DFT results

Auᵢ migration in GaN (charge state +1) was studied in RPA+ on HSE06's orbitals (remark: this method missed its lab check), where its Em in the (0 0 1) plane equals 1.10 eV.